First-principles data

formula & symmetry & case & functional & remark & result \\
\hline
AlN & P63mc & interstitial H at the threading edge (a-type) dislocation, Burgers vector 1/3⟨11-20⟩, line along [0001], glide plane (1-100), core structure: 4 ring, one defect per 10.0 Å of line & HSE06 on r2SCAN geometries & not checked against measurements & most stable charge state (at the core, Fermi level at mid-gap) 1 e; most stable charge state (in the bulk, Fermi level at mid-gap) 1 e; transition level above the bulk valence band (+1/-1, at the core) 2.95 eV; transition level above the bulk valence band (+1/-1, in the bulk) 3.23 eV \\
one Ni interstitial in porous carbon-doped oxide (SiCOH) with a methyl-to-Si ratio of 2/3 & - & E_F = E_g/2 above the VBM & HSE06 on r2SCAN geometries & not checked against measurements; the glass is a bond-switching model; a higher charge may be more stable & most stable charge state 1 e \\
GaSb (gallium antimonide) & No. 216 & S on Sb's site at the Ga core of the 30° Shockley partial, Burgers vector 1/6⟨112⟩, line along ⟨110⟩, glide plane (111), core structure: glide set, with its core atoms paired along the line, one defect per 17.3 Å of line & HSE06 on r2SCAN geometries & not checked against measurements; an electronic state is unsure & most stable charge state (at the core, Fermi level at mid-gap) 1 e; most stable charge state (in the bulk, Fermi level at mid-gap) 1 e \\
yttrium interstitial in amorphous SiOCN with 11% hydrogen & - & E_F = E_g/2 above the VBM & r2SCAN+rVV10 on r2SCAN geometries & not checked against measurements; the glass is a bond-switching model & most stable charge state 1 e \\
GaN & P63mc & Sn on Ga's site at the threading edge (a-type) dislocation, Burgers vector 1/3⟨11-20⟩, line along [0001], glide plane (1-100), core structure: 8 ring, one defect per 10.4 Å of line & HSE06 on r2SCAN geometries & not checked against measurements & most stable charge state (at the core, Fermi level at mid-gap) 1 e; most stable charge state (in the bulk, Fermi level at mid-gap) 1 e; transition level above the bulk valence band (+1/-1, at the core) 1.99 eV \\
BAs (boron arsenide) & No. 216 & Ge on B's site at the B core of the 90° Shockley partial, Burgers vector 1/6⟨112⟩, line along ⟨110⟩, glide plane (111), core structure: glide set, with the double-period reconstruction, one defect per 13.5 Å of line & HSE06 on r2SCAN geometries & not checked against measurements & most stable charge state (at the core, Fermi level at mid-gap) 1 e; most stable charge state (in the bulk, Fermi level at mid-gap) 1 e \\
GaP & F-43m & Ni on Ga's site at the P core of the 30° Shockley partial, Burgers vector 1/6⟨112⟩, line along ⟨110⟩, glide plane (111), core structure: glide set, with its core atoms paired along the line, one defect per 15.4 Å of line & r2SCAN & not checked against measurements & most stable charge state (at the core, Fermi level at mid-gap) -1 e; most stable charge state (in the bulk, Fermi level at mid-gap) -1 e; transition level above the bulk valence band (0/-1, in the bulk) 0.47 eV; transition level above the bulk valence band (-1/-2, in the bulk) 1.31 eV \\
interstitial Ir in a-SiOₓ with stoichiometry parameter x = 1.5 & - & E_F = E_g/2 above the VBM & DD-PBE0 on r2SCAN geometries & not checked against measurements; the glass is a bond-switching model; no lower charge was tried & most stable charge state 0.00 e \\
interstitially incorporated Mo in amorphous TeO2 & - & E_F = E_g/2 above the VBM & DD-PBE0 on r2SCAN geometries & not checked against measurements; a learned potential made the glass; no lower charge was tried & most stable charge state 0.00 e \\
an extra Ca atom in borosilicate glass with four B to 15 Si & - & Fermi level at mid-gap & PBEsol on r2SCAN geometries & not checked against measurements; the glass is a bond-switching model & most stable charge state 2 e \\
one excess W atom in hydrogenated a-SiCN at 21 at.% H & - & E_F = E_g/2 above the VBM & r2SCAN & not checked against measurements; the glass is a bond-switching model; no lower charge was tried; the guest binds to a flaw of the glass in some cells & most stable charge state 0.00 e \\
GaAs (gallium arsenide) & No. 216 & Sb on As's site at the Ga core of the 90° Shockley partial, Burgers vector 1/6⟨112⟩, line along ⟨110⟩, glide plane (111), core structure: glide set, with the double-period reconstruction, one defect per 16.0 Å of line & HSE06 on r2SCAN geometries & not checked against measurements & most stable charge state (at the core, Fermi level at mid-gap) 0.00 e; most stable charge state (in the bulk, Fermi level at mid-gap) 0.00 e; transition level above the bulk valence band (+2/0, at the core) 0.50 eV \\